DFT results

Task: estimate the PBEsol result for Zr2RuPd (space group P4/mmm).
Answer: elastic constant C13 149.6 GPa, elastic constant C33 211.0 GPa, elastic constant C44 47.92 GPa, Poisson's ratio (Hill average) 0.380, longitudinal speed of sound in a polycrystal 5.029 km/s and transverse speed of sound in a polycrystal 2.216 km/s

Q: What does PBEsol give for FeNi2 (space group I4_1/amd)?
A: The elastic constant C13 is 175.2 GPa, the elastic constant C33 is 299.4 GPa, the elastic constant C44 is 143.0 GPa, the largest spin moment on one atom is 2.672 μB, the Poisson's ratio (Hill average) is 0.294 and the longitudinal speed of sound in a polycrystal is 6.332 km/s.